DFT results

- VScMgO4 (space group C2/m, #12): HSE06 hybrid DFT sizes of the largest moments within atomic spheres (V) 1.56 μB
- Li4MnCr3P4O16 (space group Pm, #6): HSE06 hybrid DFT sizes of the largest moments within atomic spheres (Mn) 4.23 μB, sizes of the largest moments within atomic spheres (Cr) 3.16 μB
- Ba2NiNbO6 (space group Fm-3m): HSE06 hybrid DFT sizes of the largest moments within atomic spheres (Ni) 1.35 μB
- Li3MnSiO7C (space group P2_1/m, #11): HSE06 hybrid DFT sizes of the largest moments within atomic spheres (Mn) 3.31 μB